Zr3NbC4 (Cmmm) was studied in SCAN+rVV10, where its electronic density of states near the Fermi level (within about 0.2 eV) equals 0.215 states/eV per atom. MnPt5 (Cmmm) was studied in PBEsol+SOC, where its electronic density of states near the Fermi level (within about 0.2 eV) equals 1.048 states/eV per atom, its largest single-site spin moment (m_max) equals 3.698 Bohr magnetons and its maximum absolute local orbital moment equals 0.030 Bohr magnetons. Within DFT-LDA, SnPb3CGe3 (P3m1) is found to have an electronic density of states near the Fermi level (within about 0.2 eV) of 0.204 states/eV per atom. Within SOGGA, HfV2O (Cmmm) is found to have an electronic density of states near the Fermi level (within about 0.2 eV) of 1.057 states/eV per atom, an average Fermi velocity of 2.096 10⁵ m/s, a spin polarization P close to the Fermi level of 4.45 % and a largest single-site spin moment (m_max) of 0.205 Bohr magnetons. ordered Hf1.5Ti0.5CN (Pmm2) was studied in optB88-vdW, where its electronic density of states near the Fermi level (within about 0.2 eV) equals 0.232 states/eV per atom. Within r2SCAN+SOC, Fe5Al4Si (P4/mmm) (-3% biaxial strain in the (110) plane) is found to have an electronic density of states near the Fermi level (within about 0.2 eV) of 0.791 states/eV per atom, a largest single-site spin moment (m_max) of 0.865 Bohr magnetons and a maximum absolute local orbital moment of 0.041 Bohr magnetons. Within SOGGA, LaAg3Al2 (Cmmm) is found to have an electronic density of states near the Fermi level (within about 0.2 eV) of 0.433 states/eV per atom. Within hybrid DFT (HSE06), Ga5N2P2As (R3m) (on the lattice of Al5N2P2As) is found to have an electronic density of states near the Fermi level (within about 0.2 eV) of 0.041 states/eV per atom.